The reaction Si-O + NH3 → Si-NH2 + H-O of one molecule with one Si-O bond in low-k organosilicate glass (SiCOH) with a 1:1 CH3:Si ratio (Si22C22O33H66 supercell) (for one representative 1.63 Å Si–O bond, attacked Si coordinated by 3 O and 1 C, leaving O by 2 Si, Si–O–Si angle 148°) was studied in transition-state theory on r2SCAN+rVV10 (remark: not checked against measurements; the glass is a bond-switching model; no tunnelling or back reaction), where its log10 of the pre-exponential factor in s⁻¹ at 900 °C, including the zero-point contribution equals 11.3.
The reaction Si-O + HF → Si-F + H-O of one molecule with one Si-O bond in amorphous Si2N2O (at one 1.64 Å bond picked as typical, with the attacked Si bonded to 1 O and 3 N, and the leaving O to 2 Si at an angle of 114° to the bond) was studied in transition-state theory on r2SCAN+rVV10 (remark: not checked against measurements; a learned potential made the glass; the attacked bond doesn't fully break; no tunnelling or back reaction), where its log10 of the pre-exponential factor in s⁻¹ at 25 °C, including the zero-point contribution equals 13.4, its log10(k/s⁻¹) at 400 °C, with the molecule already next to the bond equals -0.7, its log₁₀ k_eff (effective rate per bond in s⁻¹, equilibrium with 1 bar gas, 400 °C) equals -7.8, its log10 of the pre-exponential factor in s⁻¹ at 400 °C, including the zero-point contribution equals 13.1, its log10(k/s⁻¹) at 900 °C, with the molecule already next to the bond equals 5.1 and its log₁₀ k_eff (effective rate per bond in s⁻¹, equilibrium with 1 bar gas, 900 °C) equals -2.1.
The reaction Si-H + HBr → Si-Br + H2 of one molecule with one Si-H bond in amorphous Si44N62H26 (a model of SiN:H at 20 at.% H concentration) (cleavage of one typical 1.48 Å bond between the attacked Si (bonded to 2 H, 2 N) and H (bonded to 1 Si)) was studied in transition-state theory on r2SCAN+rVV10 (remark: not checked against measurements; the glass is a bond-switching model; other bonds change too; no tunnelling or back reaction), where its log10 of the pre-exponential factor in s⁻¹ at 900 °C, including the zero-point contribution equals 13.1.
Within transition-state theory on r2SCAN+rVV10, the reaction Si-N + H2O → Si-OH + H-N of one molecule with one Si-N bond in a-Si4O5N2 (at one 1.84 Å bond picked for a low transition state and for a low product, with the attacked Si bonded to 3 O and 1 N, and the leaving N to 3 Si at angles of 110° and 142° to the bond) (remark: not checked against measurements; a learned potential made the glass; rough, as the saddle's unstable mode wasn't resolved; no tunnelling or back reaction) is found to have a log10 of the pre-exponential factor in s⁻¹ at 25 °C, including the zero-point contribution of 13.2, a log10(k/s⁻¹) at 400 °C, with the molecule already next to the bond of 11.1, a log₁₀ k_eff (effective rate per bond in s⁻¹, equilibrium with 1 bar gas, 400 °C) of 3.8, a log10 of the pre-exponential factor in s⁻¹ at 400 °C, including the zero-point contribution of 13.1, a log10(k/s⁻¹) at 900 °C, with the molecule already next to the bond of 11.9 and a log₁₀ k_eff (effective rate per bond in s⁻¹, equilibrium with 1 bar gas, 900 °C) of 4.2.
The reaction Si-CH3 + H2 → Si-H + CH4 of one molecule with one Si-CH3 bond in amorphous SiCN:H with a hydrogen content of 39 at.% (simulation cell Si36N22C28H54) (representative scissile bond of 1.87 Å, attacked Si center bearing 2 N and 2 C, departing C bearing 3 H and 1 Si, angled 107°, 111° and 115° from that bond) was studied in transition-state theory on r2SCAN+rVV10 (remark: not checked against measurements; the glass is a bond-switching model; other bonds change too; no tunnelling or back reaction), where its log10 of the pre-exponential factor in s⁻¹ at 25 °C, including the zero-point contribution equals 11.7, its log10(k/s⁻¹) at 400 °C, with the molecule already next to the bond equals -10.2, its log₁₀ k_eff (effective rate per bond in s⁻¹, equilibrium with 1 bar gas, 400 °C) equals -14.4, its log10 of the pre-exponential factor in s⁻¹ at 400 °C, including the zero-point contribution equals 11.6, its log10(k/s⁻¹) at 900 °C, with the molecule already next to the bond equals -1.1 and its log₁₀ k_eff (effective rate per bond in s⁻¹, equilibrium with 1 bar gas, 900 °C) equals -5.2.
The reaction Si-O + HF → Si-F + H-O of one molecule with one Si-O bond in amorphous SiO2 of ordinary density, built by bond switching (at one 1.64 Å bond picked for a low product, with the attacked Si bonded to 4 O, and the leaving O to 2 Si at an angle of 143° to the bond) was studied in transition-state theory on r2SCAN+rVV10 (remark: not checked against measurements; the glass is a bond-switching model; no tunnelling or back reaction), where its log10 of the pre-exponential factor in s⁻¹ at 900 °C, including the zero-point contribution equals 11.6.
Within transition-state theory on r2SCAN+rVV10, the reaction Si-O + H2S → Si-SH + H-O of one molecule with one Si-O bond in organosilicate glass (SiCOH) with CH3/Si = 2/3 (Si27C18O45H54 model) (for one representative 1.63 Å Si–O bond, attacked Si coordinated by 3 O and 1 C, leaving O by 2 Si, Si–O–Si angle 148°) (remark: not checked against measurements; the glass is a bond-switching model; rough, as the saddle's unstable mode wasn't resolved; no tunnelling or back reaction) is found to have a log10 of the pre-exponential factor in s⁻¹ at 900 °C, including the zero-point contribution of 11.4.
The reaction Si-O + HF → Si-F + H-O of one molecule with one Si-O bond in OH-containing amorphous SiO2 (OH/Si molar ratio 1/6, cell composition Si36O75H6) (breaking one 1.61 Å bond, chosen for its low saddle-point energy, between an attacked Si with 4 O ligands and a leaving O linking 2 Si at an angle of 130°) was studied in transition-state theory on r2SCAN+rVV10 (remark: not checked against measurements; the glass is a bond-switching model; the attacked bond doesn't fully break; no tunnelling or back reaction), where its log10 of the pre-exponential factor in s⁻¹ at 25 °C, including the zero-point contribution equals 13.0, its log10(k/s⁻¹) at 400 °C, with the molecule already next to the bond equals 5.1, its log₁₀ k_eff (effective rate per bond in s⁻¹, equilibrium with 1 bar gas, 400 °C) equals 2.1, its log10 of the pre-exponential factor in s⁻¹ at 400 °C, including the zero-point contribution equals 12.3, its log10(k/s⁻¹) at 900 °C, with the molecule already next to the bond equals 7.9 and its log₁₀ k_eff (effective rate per bond in s⁻¹, equilibrium with 1 bar gas, 900 °C) equals 3.6.
The reaction Zr-O + H2O → Zr-OH + H-O of one molecule with one Zr-O bond in a-Zr2Al2O7 (one bond chosen as representative, 2.06 Å long, coordination 8 O at the attacked Zr and 3 Zr at the leaving O, angles to the bond at that O 111° and 121°) was studied in transition-state theory on r2SCAN+rVV10 (remark: not checked against measurements; a learned potential made the glass; other bonds change too; the highest of 2 saddles; includes the molecule's move from another atom, where it may react more easily; rough, as the saddle's unstable mode wasn't resolved; the attacked bond doesn't fully break; a higher saddle may lie on the way; no tunnelling or back reaction), where its log10 of the pre-exponential factor in s⁻¹ at 25 °C, including the zero-point contribution equals 13.3, its log10 of the pre-exponential factor in s⁻¹ at 400 °C, including the zero-point contribution equals 13.5 and its log10 of the pre-exponential factor in s⁻¹ at 900 °C, including the zero-point contribution equals 13.7.
Within transition-state theory on r2SCAN+rVV10, the reaction Si-Si + HF → Si-F + H-Si of one molecule with one Si-Si bond in amorphous SiOₓ with x = 1.75 (modelled as Si40O70) (at one 2.38 Å bond picked as typical, with the attacked Si bonded to 3 O and 1 Si, and the leaving Si to 3 O and 1 Si at angles of 109°, 110° and 117° to the bond) (remark: not checked against measurements; the glass is a bond-switching model; other bonds change too; no tunnelling or back reaction) is found to have a log10 of the pre-exponential factor in s⁻¹ at 900 °C, including the zero-point contribution of 12.2.
Within transition-state theory on r2SCAN+rVV10, the reaction Si-N + H2 → Si-H + H-N of one molecule with one Si-N bond in Si52N56H16 model of Si-rich a-SiN:H with 13% hydrogen content (one bond chosen as representative, 1.75 Å long, coordination 4 N at the attacked Si and 3 Si at the leaving N, angles to the bond at that N 125° and 127°) (remark: not checked against measurements; the glass is a bond-switching model; other bonds change too; the highest of 2 saddles; a higher saddle may lie on the way; no tunnelling or back reaction) is found to have a log10 of the pre-exponential factor in s⁻¹ at 900 °C, including the zero-point contribution of 9.5.
The reaction Si-C + H2 → Si-H + H-C of one molecule with one Si-C bond in amorphous silicon oxycarbide with 9% C and no H (modelled as Si42C10O64) (at one 1.89 Å bond picked as typical, with the attacked Si bonded to 3 O and 1 C, and the leaving C to 4 Si at angles of 107°, 114° and 117° to the bond) was studied in transition-state theory on r2SCAN+rVV10 (remark: not checked against measurements; the glass is a bond-switching model; other bonds change too; no tunnelling or back reaction), where its log10 of the pre-exponential factor in s⁻¹ at 900 °C, including the zero-point contribution equals 8.8.
The reaction Si-O + NH3 → Si-NH2 + H-O of one molecule with one Si-O bond in phosphosilicate glass with one P to eight Si (modelled as Si32P4O74) (at one 1.61 Å bond picked as typical, with the attacked Si bonded to 4 O, and the leaving O to 2 Si at an angle of 156° to the bond) was studied in transition-state theory on r2SCAN+rVV10 (remark: not checked against measurements; the glass is a bond-switching model; rough, as the saddle's unstable mode wasn't resolved; the attacked bond doesn't fully break; a higher saddle may lie on the way; no tunnelling or back reaction), where its log10 of the pre-exponential factor in s⁻¹ at 25 °C, including the zero-point contribution equals 12.6, its log10(k/s⁻¹) at 400 °C, with the molecule already next to the bond equals -5.1, its log₁₀ k_eff (effective rate per bond in s⁻¹, equilibrium with 1 bar gas, 400 °C) equals -11.3, its log10 of the pre-exponential factor in s⁻¹ at 400 °C, including the zero-point contribution equals 11.9, its log10(k/s⁻¹) at 900 °C, with the molecule already next to the bond equals 1.9 and its log₁₀ k_eff (effective rate per bond in s⁻¹, equilibrium with 1 bar gas, 900 °C) equals -4.5.
The reaction C=C + HF → C(F)-CH of one molecule with one C=C bond in hydrogenated amorphous carbon (a-C:H) with 36% H (modelled as C96H54) (at one 1.35 Å bond picked for a low transition state, with the attacked C bonded to 3 C, and the double bond's other C to 3 C at angles of 109° and 115° to the bond) was studied in transition-state theory on r2SCAN+rVV10 (remark: not checked against measurements; the glass is a bond-switching model; no tunnelling or back reaction), where its log10 of the pre-exponential factor in s⁻¹ at 900 °C, including the zero-point contribution equals 12.4.
Within transition-state theory on r2SCAN+rVV10, the reaction S-S + HF → S-F + H-S of one molecule with one S-S bond in a-GeS2 (at one 2.05 Å bond picked for a low transition state and as typical, with the attacked S bonded to 1 S and 1 Ge, and the leaving S to 1 S and 1 Ge at an angle of 100° to the bond) (remark: not checked against measurements; a learned potential made the glass; other bonds change too; the highest of 2 saddles; a higher saddle may lie on the way; no tunnelling or back reaction) is found to have a log10 of the pre-exponential factor in s⁻¹ at 25 °C, including the zero-point contribution of 13.1, a log10(k/s⁻¹) at 400 °C, with the molecule already next to the bond of -5.6, a log₁₀ k_eff (effective rate per bond in s⁻¹, equilibrium with 1 bar gas, 400 °C) of -9.1, a log10 of the pre-exponential factor in s⁻¹ at 400 °C, including the zero-point contribution of 12.5, a log10(k/s⁻¹) at 900 °C, with the molecule already next to the bond of 1.9 and a log₁₀ k_eff (effective rate per bond in s⁻¹, equilibrium with 1 bar gas, 900 °C) of -2.6.
The reaction Si-CH3 + HF → Si-F + CH4 of one molecule with one Si-CH3 bond in methylated silica glass (SiCOH) with three Si atoms per methyl group (simulation cell Si30C10O55H30) (1.83 Å bond selected for a low-energy activated complex, first shell of 3 O and 1 C for the attacked Si, 3 H and 1 Si for the leaving C, Si–C–neighbor angles 109°, 111°, 113°) was studied in transition-state theory on r2SCAN+rVV10 (remark: not checked against measurements; the glass is a bond-switching model; no tunnelling or back reaction), where its log10 of the pre-exponential factor in s⁻¹ at 900 °C, including the zero-point contribution equals 12.6.
Within transition-state theory on r2SCAN+rVV10, the reaction Si-N + H2 → Si-H + H-N of one molecule with one Si-N bond in a-SiBCN (8 at.% H, Si28B24N54C8H10 supercell) (for a single typical 1.75 Å bond, target Si 4-fold coordinated by N, leaving N attached to 1 B and 2 Si at 109° and 129° to the bond) (remark: not checked against measurements; the glass is a bond-switching model; the attacked bond doesn't fully break; no tunnelling or back reaction) is found to have a log10 of the pre-exponential factor in s⁻¹ at 25 °C, including the zero-point contribution of 11.9, a log10 of the pre-exponential factor in s⁻¹ at 400 °C, including the zero-point contribution of 11.9 and a log10 of the pre-exponential factor in s⁻¹ at 900 °C, including the zero-point contribution of 11.8.
The reaction P=O + H2O → P(OH)-OH of one molecule with one P=O bond in borophosphosilicate glass with three B and two P to 14 Si (modelled as Si28B6P4O75) (at one 1.46 Å bond picked for a low transition state, with the attacked P bonded to 4 O, and the double bond's O to 1 P) was studied in transition-state theory on r2SCAN+rVV10 (remark: not checked against measurements; the glass is a bond-switching model; other bonds change too; a higher saddle may lie on the way; no tunnelling or back reaction), where its log10 of the pre-exponential factor in s⁻¹ at 900 °C, including the zero-point contribution equals 12.6.
The reaction Si-C + NH3 → Si-NH2 + H-C of one molecule with one Si-C bond in amorphous organosilica (SiCOH) with a quarter of its siloxane linkages replaced by Si-CH2-Si (represented by Si32C16O48H32) (representative scissile bond of 1.85 Å, attacked Si center bearing 2 O and 2 C, departing C bearing 2 H and 2 Si, angled 110°, 110° and 111° from that bond) was studied in transition-state theory on r2SCAN+rVV10 (remark: not checked against measurements; the glass is a bond-switching model; no tunnelling or back reaction), where its log10 of the pre-exponential factor in s⁻¹ at 25 °C, including the zero-point contribution equals 12.1, its log10(k/s⁻¹) at 400 °C, with the molecule already next to the bond equals -8.8, its log₁₀ k_eff (effective rate per bond in s⁻¹, equilibrium with 1 bar gas, 400 °C) equals -11.0, its log10 of the pre-exponential factor in s⁻¹ at 400 °C, including the zero-point contribution equals 11.0, its log10(k/s⁻¹) at 900 °C, with the molecule already next to the bond equals -0.7 and its log₁₀ k_eff (effective rate per bond in s⁻¹, equilibrium with 1 bar gas, 900 °C) equals -4.1.
Within transition-state theory on r2SCAN+rVV10, the reaction Si-O + H2 → Si-H + H-O of one molecule with one Si-O bond in FSG (SiOF) with 7 at.% F (modeled as Si36F8O68) (single bond of length 1.62 Å chosen for a low saddle-point energy, nearest neighbours 1 F and 3 O for the attacked Si and 2 Si for the leaving O, angle at the latter 122°) (remark: not checked against measurements; the glass is a bond-switching model; no tunnelling or back reaction) is found to have a log10 of the pre-exponential factor in s⁻¹ at 900 °C, including the zero-point contribution of 10.0.
The reaction Mg-O + H2O → Mg-OH + H-O of one molecule with one Mg-O bond in a-MgSiO3 (at one 1.97 Å bond picked for a low transition state and for a low product, with the attacked Mg bonded to 4 O, and the leaving O to 1 Si and 2 Mg at angles of 91° and 141° to the bond) was studied in transition-state theory on r2SCAN+rVV10 (remark: not checked against measurements; a learned potential made the glass; other bonds change too; rough, as the saddle's unstable mode wasn't resolved; the attacked bond doesn't fully break; a higher saddle may lie on the way; no tunnelling or back reaction), where its log10 of the pre-exponential factor in s⁻¹ at 25 °C, including the zero-point contribution equals 12.9, its log10 of the pre-exponential factor in s⁻¹ at 400 °C, including the zero-point contribution equals 12.8 and its log10 of the pre-exponential factor in s⁻¹ at 900 °C, including the zero-point contribution equals 12.8.
The reaction Si-CH3 + NH3 → Si-NH2 + CH4 of one molecule with one Si-CH3 bond in amorphous hydrogenated silicon carbide (a-SiC:H) containing 42 at.% hydrogen (Si40C44H60 model) (at one 1.87 Å bond picked for a low transition state, with the attacked Si bonded to 1 H and 3 C, and the leaving C to 3 H and 1 Si at angles of 107°, 112° and 114° to the bond) was studied in transition-state theory on r2SCAN+rVV10 (remark: not checked against measurements; the glass is a bond-switching model; no tunnelling or back reaction), where its log10 of the pre-exponential factor in s⁻¹ at 25 °C, including the zero-point contribution equals 14.0, its log10(k/s⁻¹) at 400 °C, with the molecule already next to the bond equals -1.0, its log₁₀ k_eff (effective rate per bond in s⁻¹, equilibrium with 1 bar gas, 400 °C) equals -7.5, its log10 of the pre-exponential factor in s⁻¹ at 400 °C, including the zero-point contribution equals 13.0, its log10(k/s⁻¹) at 900 °C, with the molecule already next to the bond equals 4.6 and its log₁₀ k_eff (effective rate per bond in s⁻¹, equilibrium with 1 bar gas, 900 °C) equals -1.6.
The reaction Zr-O + H2 → Zr-H + H-O of one molecule with one Zr-O bond in a-ZrO2 (one bond chosen as representative, 2.12 Å long, coordination 7 O at the attacked Zr and 3 Zr at the leaving O, angles to the bond at that O 107° and 108°) was studied in transition-state theory on r2SCAN+rVV10 (remark: not checked against measurements; a learned potential made the glass; other bonds change too; the attacked bond doesn't fully break; no tunnelling or back reaction), where its log10 of the pre-exponential factor in s⁻¹ at 25 °C, including the zero-point contribution equals 13.4, its log10 of the pre-exponential factor in s⁻¹ at 400 °C, including the zero-point contribution equals 13.0 and its log10 of the pre-exponential factor in s⁻¹ at 900 °C, including the zero-point contribution equals 12.8.
The reaction In-O + H2O → In-OH + H-O of one molecule with one In-O bond in amorphous In2O3 (at one 2.23 Å bond picked as typical, with the attacked In bonded to 6 O, and the leaving O to 4 In at angles of 101°, 103° and 114° to the bond) was studied in transition-state theory on r2SCAN+rVV10 (remark: not checked against measurements; a learned potential made the glass; other bonds change too; includes the molecule's move from another atom, where it may react more easily; rough, as the saddle's unstable mode wasn't resolved; no tunnelling or back reaction), where its log10 of the pre-exponential factor in s⁻¹ at 25 °C, including the zero-point contribution equals 12.8, its log10 of the pre-exponential factor in s⁻¹ at 400 °C, including the zero-point contribution equals 12.7 and its log10 of the pre-exponential factor in s⁻¹ at 900 °C, including the zero-point contribution equals 12.6.
The reaction Si-C + HF → Si-F + H-C of one molecule with one Si-C bond in a-SiOCN (11 at.% H, Si40O40N18C10H14 supercell) (at one 1.98 Å bond picked for a low transition state, with the attacked Si bonded to 2 O, 1 N and 1 C, and the leaving C to 2 H and 2 Si at angles of 97°, 109° and 140° to the bond) was studied in transition-state theory on r2SCAN+rVV10 (remark: not checked against measurements; the glass is a bond-switching model; no tunnelling or back reaction), where its log10 of the pre-exponential factor in s⁻¹ at 900 °C, including the zero-point contribution equals 13.0.
Within transition-state theory on r2SCAN+rVV10, the reaction Si-Si + NH3 → Si-NH2 + H-Si of one molecule with one Si-Si bond in SiOₓ (amorphous, x = 1.5, cell formula Si44O66) (representative site, bond length 2.29 Å, first shell of attacked Si: 2 O + 2 Si, first shell of leaving Si: 1 O + 3 Si at 101°, 104°, 110° to the bond) (remark: not checked against measurements; the glass is a bond-switching model; other bonds change too; no tunnelling or back reaction) is found to have a log10 of the pre-exponential factor in s⁻¹ at 900 °C, including the zero-point contribution of 11.2.
The reaction B-O + NH3 → B-NH2 + H-O of one molecule with one B-O bond in Si30B8O72 glass (a borosilicate with cation ratio B:Si = 4:15) (attack at the B of one BO3 unit, 1.37 Å bond picked for low final-state energy, leaving O shared by 2 B with a bridging angle of 130°) was studied in transition-state theory on r2SCAN+rVV10 (remark: not checked against measurements; the glass is a bond-switching model; no tunnelling or back reaction), where its log10 of the pre-exponential factor in s⁻¹ at 900 °C, including the zero-point contribution equals 13.5.
The reaction Ge-O + H2O → Ge-OH + H-O of one molecule with one Ge-O bond in a-GeO2 (one typical bond, r = 1.75 Å, θ(Ge–O–Ge) = 122°, nearest neighbors of attacked Ge: 4 O, of leaving O: 2 Ge) was studied in transition-state theory on r2SCAN+rVV10 (remark: not checked against measurements; a learned potential made the glass; other bonds change too; includes the molecule's move from another atom, where it may react more easily; the attacked bond doesn't fully break; no tunnelling or back reaction), where its log10 of the pre-exponential factor in s⁻¹ at 25 °C, including the zero-point contribution equals 15.1, its log10(k/s⁻¹) at 400 °C, with the molecule already next to the bond equals 3.8, its log10 of the pre-exponential factor in s⁻¹ at 400 °C, including the zero-point contribution equals 14.0, its log10(k/s⁻¹) at 900 °C, with the molecule already next to the bond equals 7.8 and its log10 of the pre-exponential factor in s⁻¹ at 900 °C, including the zero-point contribution equals 13.6.
The reaction Si-N + H2S → Si-SH + H-N of one molecule with one Si-N bond in a-Si3N4 (attack on the Si of an SiN4 unit at one 1.82 Å bond chosen for a low saddle point, leaving N shared by 3 Si at 90° and 134° to that bond) was studied in transition-state theory on r2SCAN+rVV10 (remark: not checked against measurements; a learned potential made the glass; other bonds change too; the highest of 2 saddles; the molecule is no longer intact at the start; no tunnelling or back reaction), where its log10 of the pre-exponential factor in s⁻¹ at 25 °C, including the zero-point contribution equals 14.1, its log10(k/s⁻¹) at 400 °C, with the molecule already next to the bond equals 10.5, its log10 of the pre-exponential factor in s⁻¹ at 400 °C, including the zero-point contribution equals 13.6, its log10(k/s⁻¹) at 900 °C, with the molecule already next to the bond equals 11.7 and its log10 of the pre-exponential factor in s⁻¹ at 900 °C, including the zero-point contribution equals 13.5.
The reaction Si-C + HF → Si-F + H-C of one molecule with one Si-C bond in hydrogenated amorphous silicon carbonitride (SiCN:H) with 21% H (modelled as Si46N32C26H28) (at one 1.91 Å bond picked as typical, with the attacked Si bonded to 2 N and 2 C, and the leaving C to 1 H and 3 Si at angles of 97°, 112° and 127° to the bond) was studied in transition-state theory on r2SCAN+rVV10 (remark: not checked against measurements; the glass is a bond-switching model; no tunnelling or back reaction), where its log10 of the pre-exponential factor in s⁻¹ at 25 °C, including the zero-point contribution equals 13.6, its log10 of the pre-exponential factor in s⁻¹ at 400 °C, including the zero-point contribution equals 13.0 and its log10 of the pre-exponential factor in s⁻¹ at 900 °C, including the zero-point contribution equals 12.8.
Within transition-state theory on r2SCAN+rVV10, the reaction Si-H + H2O → Si-OH + H2 of one molecule with one Si-H bond in hydrogenated amorphous silicon, with 10% H (modelled as H12Si108) (at one 1.49 Å bond picked as typical, with the attacked Si bonded to H at 1.49, H at 1.49, Si at 2.34 and Si at 2.36 Å, and the leaving H to 1 Si) (remark: not checked against measurements; a learned potential made the glass; no tunnelling or back reaction) is found to have a log10 of the pre-exponential factor in s⁻¹ at 25 °C, including the zero-point contribution of 15.1, a log10(k/s⁻¹) at 400 °C, with the molecule already next to the bond of 6.5, a log10 of the pre-exponential factor in s⁻¹ at 400 °C, including the zero-point contribution of 13.8, a log10(k/s⁻¹) at 900 °C, with the molecule already next to the bond of 9.2 and a log10 of the pre-exponential factor in s⁻¹ at 900 °C, including the zero-point contribution of 13.4.
Within transition-state theory on r2SCAN+rVV10, the reaction Hf-N + H2O → Hf-OH + H-N of one molecule with one Hf-N bond in a-Hf2Si2O5N2 (at one 2.17 Å bond picked as typical, with the attacked Hf bonded to 3 N and 5 O, and the leaving N to 1 Si and 3 Hf at angles of 90°, 109° and 125° to the bond) (remark: not checked against measurements; a learned potential made the glass; other bonds change too; the attacked bond doesn't fully break; a higher saddle may lie on the way; no tunnelling or back reaction) is found to have a log10 of the pre-exponential factor in s⁻¹ at 25 °C, including the zero-point contribution of 14.5, a log10 of the pre-exponential factor in s⁻¹ at 400 °C, including the zero-point contribution of 13.8 and a log10 of the pre-exponential factor in s⁻¹ at 900 °C, including the zero-point contribution of 13.7.